{"formula": "rhombohedral TiMn₃O₆", "sg": "R3", "xc": "r2SCAN+U", "mean atomic volume [Å³/atom]": 10.6}
{"formula": "ZrSiTe", "sg": "P4/nmm", "xc": "optB86b-vdW", "E_f [eV/atom]": -0.84}
{"formula": "orthorhombic SrLiP", "sg": "Pnma", "xc": "HSE06", "theoretical band-gap energy [eV]": 1.89}
{"formula": "tetragonal ZnS₂C₂N₂", "sg": "I4̄", "xc": "HSE06", "theoretical smallest direct gap [eV]": 5.47}
{"formula": "rhombohedral Sr₇Br₁₂", "sg": "R3̄", "xc": "HSEsol", "E_f [eV/atom]": -2.15}
{"formula": "scheelite-type WBaO₄", "xc": "PBE", "theoretical band-gap energy [eV]": 4.72}
{"formula": "cubic KClO₄", "sg": "F4̄3m", "xc": "DD-r2SCANH", "lowest direct band-to-band transition energy minus band gap in DD-r2SCANH [eV]": 0.00}
{"formula": "RbC2O4F", "sg": "Pmc21", "xc": "r2SCAN", "theoretical smallest direct gap [eV]": 5.31}
{"formula": "SrAuSi", "sg": "P-6m2", "xc": "PBE", "E_f [eV/atom]": -0.64}
{"formula": "cubic TcMo", "sg": "Pm3̄m", "xc": "r2SCAN", "mean atomic volume [Å³/atom]": 15.0}
{"formula": "NaNbSi2O6", "sg": "C2/c", "xc": "r2SCAN", "E_f [eV/atom]": -2.75}
{"formula": "monoclinic Mn₄Ca₅O₁₀", "sg": "C2/m", "xc": "r2SCAN+U", "mean atomic volume [Å³/atom]": 12.7}